(2×1)-reconstructed Si(100) surface with each dimer atom capped by a single Cl, etch step (*Si)2(*SiCl)SiCl + HCl(g) → (*Si)2SiCl2 + *SiHCl (HCl breaking the Si-Si dimer bond; doped with P; P in place of a subsurface Si, two bonds from the site), periodic slab with a lateral area of 1.18 nm²; r2SCAN+rVV10 (remark: not checked against measurements; a state is metallic, and so sensitive to the k-mesh); adsorption energy before reaction (negative if bound): -0.15 eV
α-cristobalite SiO₂(101) with a single-silanol density of 4.9 nm⁻², reaction O-H* + TiF4 → O-TiF3* + HF (first ligand exchange), periodic cell with a 1.63 nm² cross section; HSE06-D3(BJ)//r2SCAN+rVV10 (remark: not checked against measurements); adsorption energy before reaction (negative if bound): -1.00 eV; reaction energy (from the separated reactants to the separated products): -0.18 eV; reaction energy (from the separated reactants to the separated products, at the best site found): -0.25 eV; reaction energy (from the separated reactants to the adsorbed products, before desorption): -0.79 eV; desorption energy of the gaseous product: 0.61 eV
(100)-(2×1) Si₀.₅Ge₀.₅ with one Cl on each dimer atom, etch step (*Ge)2GeCl2 + HCl(g) → (*Ge)GeCl3 + *GeH (HCl breaking the Ge-Ge back bond; once the site has reacted with 1 Cl2), at a site where one Ge atom starts bonded to Cl at 2.14, Cl at 2.25, Ge at 2.43, Ge at 2.53 Å, 1.22 nm² cell; HSE06-D3(BJ)//r2SCAN+rVV10 with a ωB97M-V cluster correction (remark: not checked against measurements; includes the strain of a crowded layer; one random arrangement of the alloy); adsorption energy before reaction (negative if bound): -0.26 eV; reaction energy (from the separated reactants to the product): -0.76 eV